Crystal	Space group	Case	Method	Remark	Hall carrier concentration nH at 295 K (from the magnitude of the mean RH) [×10²² cm⁻³]	Carrier Hall mobility normalised to a mean free path of 1 nm at 295 K [cm²/(V s)]
CaPdAl	Pbcm	r2SCAN structure, axes c < a < b	r2SCAN + Boltzmann transport with a constant mean free path	this method missed its lab check; so anisotropic that a polycrystal's value can lie far from the mean	1.16	2.57